Computed values

dissociation of SiI2OC(CH3)(CHC(CH3)(O))* into SiIOC(CH3)(CHC(CH3)(O))* and I* on Si-terminated RhSi(011) (MnP structure, b < a < c setting); r2SCAN+rVV10//rev-vdW-DF2 (remark: not checked against measurements); reaction energy (each species adsorbed separately) -0.47 eV
SiCl3CH2CH3···AlH(C2H5)2 product complex formed by gas-phase ligand exchange between SiHCl3 and Al(C2H5)3, spin multiplicity 1; ωB97X-D3(BJ); Si-H distance (bond that the reaction breaks) 4.83 Å; Si-H Mayer bond order (bond that the reaction breaks) 0.00; Al-C distance (bond that the reaction breaks) 4.60 Å; Al-C Mayer bond order (bond that the reaction breaks) 0.00; Si-C distance (bond that the reaction forms) 1.84 Å; Si-C Mayer bond order (bond that the reaction forms) 1.15
wz-GaN with a cation-site Sc concentration of 29.2%, zero stress, single Ga34Sc14N48 SQS, homogeneous polarization switching via the nonpolar h-BN-like phase; r2SCAN+rVV10; spontaneous polarization (half the charge switched along c) 119.3 μC/cm²; mean travel of the anions relative to the cations 1.200 Å; effective charge of an anion over its travel -3.01 e
gas-phase DEA reaction SiHFBr + e⁻ → SiHF⁻ + Br; ωB97M-V//ωB97X-D3(BJ) (remark: not checked against measurements); thermochemical threshold energy at 0 K 1.86 eV
gaseous InH3(AsH3)⁺, doublet, in loosely held pieces, cation of: (arsine)trihydridoindium; ωB97X-D3(BJ); Hirshfeld charge on the In atom 0.55 e; Hirshfeld spin population on the In atom 0.69
gaseous Mo(NtBu), name: (tert-butylimido)molybdenum; ωB97X-D3(BJ) (remark: a ground state's spin is unsure); zero-point energy 3.455 eV
gas-phase dissociation Ru(allyl)Br(CO)3 → RuBr(CO)3 + allyl; ωB97M-V//ωB97X-D3(BJ) (remark: not checked against measurements); bond dissociation energy at 0 K 2.54 eV
an isolated pair of neutral He and Pd atoms, lowest electronic state found, head-on collision, by centre-of-mass energy; scalar-relativistic r2SCAN (remark: not checked against measurements); distance of closest approach (at 1000 eV) 0.2724 Å; distance of closest approach (at 3000 eV) 0.1535 Å
a-InGaZnO (In:Ga:Zn = 1:3:6), In atom (neighbours O at 2.05, 2.21, 2.24 and 2.30 Å; H at 1.72 Å; nearest metal Zn at 3.02 Å; 1.72 Å from the defect) at an O vacancy holding two H (charge 0; as two H on metals; the missing O was bonded to 1 In, 1 Ga and 2 Zn; nearest metals Ga at 1.8 Å, Zn at 1.8 Å, Zn at 2.5 Å, In at 2.9 Å and Zn at 3.5 Å); r2SCAN ΔSCF (remark: not checked against measurements; a learned potential made the glass; includes a lasting rearrangement of the glass); core-level In 3d binding-energy shift (relative to its element's mean in the defect-free film) 0.13 eV
bare alpha-Al2O3 (0001), O atom (in C5H7O2; bonded to C, and to Al of the surface; accepting an H bond from O; one of 2 alike) of reacted acetylacetone (enol) (split into C5H7O2 (on Al) and H (on O)), surface concentration Γ = 0.73 nm⁻²; PBEsol ΔSCF on r2SCAN+rVV10 geometries (remark: other products may be lower); core-level O 1s binding energy (from the vacuum level of the adsorbate-free surface, calibrated to one measured line) 537.48 eV; core-level O 1s binding-energy shift (relative to the substrate's own line) 2.02 eV
otherwise bare Si(001)-(2×1), reaction OH* → O* + H* (decomposition of an adsorbed fragment; the group's H moves to a surface Si atom that is two bonds from its site, and its O atom bonds to a surface Si atom that is bonded to its site) at the two atoms of one dimer (Si-OH and Si-H), 2.36 nm² simulation cell; transition-state theory on RPBE//r2SCAN+rVV10 (remark: r2SCAN+rVV10 missed its lab check on barriers; a spin crossing wasn't calculated; its electronic state is in doubt); log10 of the rate constant of crossing the barrier in s⁻¹ (from the start of the path, 400 °C) 1.6; log10 of the rate constant of crossing the barrier in s⁻¹ (from the start of the path, 600 °C) 4.1; log10 of the rate constant of crossing the barrier in s⁻¹ (from the start of the path, 800 °C) 5.7; log10 of the rate constant of crossing the barrier in s⁻¹ (from the start of the path, 1000 °C) 6.8
monoclinic Ga2O3, P_O center, charge +2, spin 1/2, on the O site with 3 Ga at a mean 1.91 Å, about C1 symmetry, nucleus: Ga with 3 O at 1.80 to 1.85 Å and 1 P at 2.24 Å, 2.24 Å from the atom with the most spin; DFT-HSE06 (remark: this charge is never the stable one); quadrupole coupling eQVzz/h of ⁶⁹Ga 17.4 MHz; field-gradient asymmetry η 0.86; net spin on the atom (in its Voronoi cell) 0.009 electrons; net s spin on the atom (in its PAW sphere) -0.002 electrons; net p spin on the atom (in its PAW sphere) -0.002 electrons; net d spin on the atom (in its PAW sphere) 0.005 electrons